Calculated properties

r2SCAN+rVV10 gives the short-circuited TiN(111)/wz-Al0.67Sc0.33N(0001)/TiN(111) heterostructure with each electrode terminated by its Ti plane (8 cation planes thick, ordered alloy with zigzag chains of the rarer cation, rock-salt TiN strained to fit the film, abrupt single-domain model, polarized from bottom to top, with one added N atom in the bottom electrode, one per 55 Å², neutral cell, planes counted from the interface that the polarization points away from) (remark: not checked against measurements; the electrode is strained by up to 5.6%; an electrode reconstructed; the added atom left the layer that it was put in) a defect-induced band shift relative to the Fermi level in cation plane 1 of -0.01 eV, a defect-induced band shift relative to the Fermi level in cation plane 2 of 0.00 eV, a defect-induced band shift relative to the Fermi level in cation plane 3 of 0.00 eV, a defect-induced band shift relative to the Fermi level in cation plane 4 of 0.01 eV, a defect-induced band shift relative to the Fermi level in cation plane 5 of 0.01 eV and a defect-induced band shift relative to the Fermi level in cation plane 6 of 0.00 eV.